Ge₃Sn₂Pb₃ (#42) / r²SCAN / mean distance from Pb to its 4 nearest neighbours 2.833 Å